Calculated properties

Al (space group Fm-3m), randomly placed Mg atoms on Al sites, 25.0 per 100 lattice sites, atoms at rest, averaged over directions by PBEsol + Kubo-Greenwood => ρ0 8.8 μΩ·cm, concentration-normalised residual resistivity of the defects 0.35 μΩ cm per % of sites
Mo (space group Im3̄m), random distribution of Ag on the Mo sublattice, 6.0 defects per 100 lattice sites, static lattice, directionally averaged by r2SCAN + Kubo-Greenwood on PBEsol geometries => ρ0 36.0 μΩ·cm, concentration-normalised residual resistivity of the defects 6.0 μΩ cm per % of sites
AlNi (space group Pm3̄m), random distribution of S on the Al sublattice, 6.1 defects per 100 lattice sites, i.e. 12% of the Al sublattice, static lattice, directionally averaged by r2SCAN + Kubo-Greenwood on PBEsol geometries (remark: many defects may have changed form on relaxing; not fully relaxed) => ρ0 55.0 μΩ·cm, concentration-normalised residual resistivity of the defects 9.0 μΩ cm per % of sites
CoSi₂ (space group Fm3̄m), random distribution of Cl on the Co sublattice, 2.9 defects per 100 lattice sites, i.e. 9% of the Co sublattice, static lattice, directionally averaged by LDA + Kubo-Greenwood on PBEsol geometries (remark: many defects may have changed form on relaxing) => ρ0 77.9 μΩ·cm, concentration-normalised residual resistivity of the defects 27 μΩ cm per % of sites
Ru (space group P6₃/mmc), vanadium atoms randomly occupying ruthenium lattice sites, 12.0 defects per 100 lattice sites, static lattice, directionally averaged by r2SCAN + Kubo-Greenwood on PBEsol geometries => ρ0 28.3 μΩ·cm, concentration-normalised residual resistivity of the defects 2.4 μΩ cm per % of sites
NiSi (space group Pnma), random distribution of Mo on the Ni sublattice, 3.1 defects per 100 lattice sites, i.e. 6% of the Ni sublattice, static lattice, directionally averaged by PBEsol + Kubo-Greenwood (remark: a cell changed shape, which a film might not allow) => ρ0 76.9 μΩ·cm, concentration-normalised residual resistivity of the defects 25 μΩ cm per % of sites
Rh (space group Fm3̄m), random distribution of Ar on the Rh sublattice, 5.8 defects per 100 lattice sites, static lattice, directionally averaged by r2SCAN + Kubo-Greenwood on PBEsol geometries => ρ0 22.9 μΩ·cm, concentration-normalised residual resistivity of the defects 4.0 μΩ cm per % of sites
Cu (space group Fm3̄m), random distribution of Mo on the Cu sublattice, 5.8 per 100 host sites, ferromagnetic initial configuration, static lattice, directionally averaged, two-current model by LDA + Kubo-Greenwood on PBEsol geometries (remark: spin mixing could raise it; relaxed without spin) => ρ0 89.5 μΩ·cm, concentration-normalised residual resistivity of the defects 16 μΩ cm per % of sites
NiSi₂ (space group Fm3̄m), random distribution of W on the Ni sublattice, 2.9 defects per 100 lattice sites, i.e. 9% of the Ni sublattice, static lattice, directionally averaged by r2SCAN + Kubo-Greenwood on PBEsol geometries => ρ0 70.7 μΩ·cm, concentration-normalised residual resistivity of the defects 24 μΩ cm per % of sites